Ge4Sb2SeTe5 (No. 6)
functional: r2SCAN
theoretical band gap: 0.00 eV